First-principles data

## ScHfCuAl3 [P-3m1, #164]
r²SCAN results
magnetic moment: 0.00 Bohr magnetons per atom

## BiSiS3 [R-3, #148]
HSE results
calculated bandgap: 1.60 eV

## SrBi2O4 [R-3m, #166]
r²SCAN+U results
mean atomic volume: 19.6 Å³/atom

## Li8Ti18N27 (0001) surface [P-31m, #162]
r²SCAN results
work function Φ: 3.94 eV

## VSeS (01-15) surface [R3m, #160]
r²SCAN results
specific surface energy: 0.31 J m⁻²

## Al17O24(AsO4) [R3]
r²SCAN results
mean atomic volume: 9.4 Å³/atom

## hexagonal Ni2In [P63/mmc]
GGA-PBEsol results
magnetic moment: 0.00 Bohr magnetons per atom

## ZnScZr2N2 [P63/mmc]
r²SCAN results
ρ: 6.07 g/cm³
ΔE vs. competing phases: 133 meV/atom
E_coh: 5.81 eV per atom
density of states at the Fermi energy: 0.41 per eV per atom

## ordered Ge0.4375Si0.5625 [P1, #1]
derived from HSE06, and from the study of doping limits (r²SCAN, against HSE06's band edges) results
Fermi energy range ΔE_F between the two doping limits: 3.27 eV

## CuCrO4 [P-1]
r²SCAN+U+rVV10 results
calculated E_g^dir: 2.03 eV

## BaYHO2 (001) surface [P4/mmm, #123]
r²SCAN results
ionization potential (IP): 4.27 eV

## Cs2Rb3Sr2Ta2O8F3 [C2, #5]
HSE results
calculated bandgap: 5.06 eV